Calculated properties

Q: What does DFT-r2SCAN give for interstitial H near the interface of HfO2/SiO2 on Si0.5Ge0.5(001) strained to Si (0.3 Å into the Si0.5Ge0.5 from interface 1, the upper (001) face of Si0.5Ge0.5 against SiO2, bonded to 1 Ge + 1 Si at charge +1, bonded to 1 Si at charge -1) (remark: one site in one model; the same calculation in HSE06 missed its lab check)?
A: The transition level above valence band of Si0.5Ge0.5 (+1/-1) is 0.10 eV.

Q: What does HISS give for the (Ge)(O)(Si)Si dangling-bond center, with the DB on the central Si, near the SiO2/Si0.5Ge0.5(001) interface (Si0.5Ge0.5 coherently strained to Si) (d_int = 0.7 Å (in Si0.5Ge0.5, from interface #2)) (remark: one site in one model; one charge is only metastable; the same calculation in HSE06 failed its lab check on Si and SiC)?
A: The transition level above valence band of Si0.5Ge0.5 (0/-1) is 1.21 eV.

Task: estimate the DFT-r2SCAN result for interstitial H near the interface of pseudomorphic Si0.5Ge0.5 on Si(001) (1.4 Å into the Si0.5Ge0.5 from interface 1, bonded to 1 Ge + 1 Si at charge +1, bonded to 1 Si at charge -1) (remark: one site in one model; a metastable level in HSE06; its depth differs with its charge; the same calculation in HSE06 missed its lab check).
Answer: transition level above valence band of Si0.5Ge0.5 (+1/0) 0.19 eV